First-principles data

## MoWP2O8F2 [P-1]
DFT (r2SCAN) results
remark: doubtful: it includes the strain energy of another functional's geometry
energy of mixing from WPO4F and MoPO4F in the C2/c structure: -68.34 meV/atom